The (110) surface of MgZrZn2 (space group Fm-3m) (6.9 Å film) was studied in r2SCAN+D3(BJ), where its density of states within about 0.2 eV of the Fermi energy equals 0.529 states/eV per atom.
Within r²SCAN, the (112̄0) facet of ScNi₂Sb (space group P6₃/mmc, no. 194) (d_slab = 10.5 Å) is found to have a surface energy of 1.50 J/m2.